Computed values

r2SCAN+SOC run on La-Y-Ga compound LaY2Ga6 in P-31m, tin replacing gallium, 1 of 18 replaced (remark: doubtful: it includes the strain energy of another functional's geometry) finished: substitution energy = 0.36 eV
r2SCAN+D4 run on Sr3AlO4F in I4/mcm, Cd substituting for Al, 1 in 4 (remark: doubtful: it includes the strain energy of another functional's geometry) finished: substitution energy = 8.21 eV
DFT-PBEsol run on Ag2MnSnS4 (silver manganese tin sulfide) in I-42m, cobalt replacing silver, 1 of 8 replaced finished: substitution energy = 0.57 eV
DFT-PBEsol run on TiHf5NbC7 (titanium hafnium niobium carbide) in Cm, boron replacing carbon (site 2 of 7), 1 of 21 replaced finished: substitution energy = 0.80 eV
PET-MAD-S 1.6 (machine-learned potential) run on CaYSe2 in P4/mmm, Pb substituting for Ca, 1 in 8 finished: substitution energy = 3.63 eV
DFT-HSE06 run on In2GaAl3As6 in P1, Tl substituting for Al (site 2 of 3), 1 in 12 (remark: doubtful: it includes the strain energy of another functional's geometry) finished: substitution energy = 1.48 eV
SevenNet-0 (machine-learned potential) run on ScCuOS in R-3m, Cl substituting for O, 1 in 8 finished: substitution energy = 3.62 eV
PET-MAD-S 1.6 (machine-learned potential) run on C6Mo3Si2Ti in P3m1, boron replacing carbon (site 5 of 6), 1 of 24 replaced finished: substitution energy = 0.56 eV
DFT-r2SCAN run on CaNi4Si6 in I-42m, Sb substituting for Si (8-fold site), 1 in 18 finished: substitution energy = 0.94 eV
DFT-HSE06 run on Sc3GaO (scandium gallium oxide) in P63/mmc, tin replacing gallium, 1 of 6 replaced finished: substitution energy = -0.31 eV
DFT-PBEsol run on baddeleyite-type NOTa, lithium replacing tantalum, 1 of 8 replaced finished: substitution energy = 6.50 eV
WC run on cubic PdSe2, niobium replacing palladium, 1 of 8 replaced (remark: doubtful: it includes the strain energy of another functional's geometry) finished: substitution energy = -0.71 eV
DFT (LDA) run on Na2HgSnSe4 (sodium mercury tin selenide) in I-4, indium replacing mercury, 1 of 4 replaced (remark: doubtful: it includes the strain energy of another functional's geometry) finished: substitution energy = -0.17 eV
DFT-PBEsol run on D024 Pt3Ti in P63/mmc, lead replacing platinum (site 1 of 2), 1 of 24 replaced finished: substitution energy = 2.81 eV
PET-OMat-S (machine-learned potential) run on MoP2 in Cmc21, Ag substituting for Mo, 1 in 12 finished: substitution energy = 3.54 eV
PET-OMat-S (machine-learned potential) run on Ti4RuNi3 in P4/mmm, Co substituting for Ru, 1 in 4 finished: substitution energy = 0.59 eV
DFT-r2SCAN run on Ba3Cu2Fe2O5Se2 in Fmmm, magnesium replacing copper, 1 of 4 replaced (remark: not the ground state) finished: substitution energy = -1.74 eV
DFT-r2SCAN run on δ-AuSn in P63/mmc, beryllium replacing gold, 1 of 16 replaced finished: substitution energy = 0.93 eV
DFT-PBEsol run on Cu2MgSe4Si in Pmn21, gold replacing copper, 1 of 8 replaced finished: substitution energy = 0.63 eV
DFT-HSE06 run on NbS (niobium sulfide) in P-3m1, titanium replacing niobium, 1 of 18 replaced finished: substitution energy = -1.05 eV
PET-MAD-S 1.6 (machine-learned potential) run on ScHfZr2N (scandium hafnium zirconium nitride) in P2/m, tin replacing zirconium, 1 of 12 replaced finished: substitution energy = 0.77 eV
DFT-HSE06 run on YZrAs (yttrium zirconium arsenide) in P4/nmm, phosphorus replacing arsenic, 1 of 8 replaced finished: substitution energy = -0.06 eV
DFT-r2SCAN run on Ir2CoNiAl4 in P4/mmm, Fe substituting for Ni, 1 in 4 finished: substitution energy = 0.78 eV
PET-OMat-S (machine-learned potential) run on C3NbSi2 in Cm, nitrogen replacing carbon (next to 2 Nb and 2 Si), 1 of 15 replaced finished: substitution energy = -1.65 eV